Computed values

Crystal, System, Theory, Isotropic hyperfine parameter a for ¹¹B [MHz], Dipolar hyperfine coupling T of ¹¹B (A∥ = a_iso + 2T) [MHz], ¹¹B quadrupolar coupling constant C_Q [MHz], Atomic spin population (Voronoi partitioning) [electrons]
hexagonal BN, "magnesium substitutional on boron, at the measured lattice, charge +1, spin 1, about C3v symmetry, nucleus: B with 3 N at 1.44 Å, 3.75 Å from the atom with the most spin, mean of 6 alike", PBEsol on HSE06 geometries, 1.39, 0.51, 3.45, 0.004